formula; symmetry; theory; mean atomic volume [Å3/atom]
hexagonal Hf12CoAgBi4; No. 189; DFT (PBE); 22.1
monoclinic Ti3F6Br2Cl4; No. 12; PBE+D3(BJ); 23.6
tetragonal Zn4Se2TeS; No. 121; DFT (PBEsol); 22.8
monoclinic MgCd4HgS6; No. 8; DFT (PBEsol); 24.5